Calculated properties

With r2SCAN meta-GGA, we obtain for scandium aluminate (ScAlO3) (Pna21) a computed least direct gap of 5.22 eV.
Calculations on Cd1 O2 Sr1 (R-3m) with HSE06 hybrid DFT yield a computed least direct gap of 3.63 eV.